crystal	space group	method	formation energy from the elements [eV per atom]
FeCr3O6	R3	DFT (PBE)	-1.80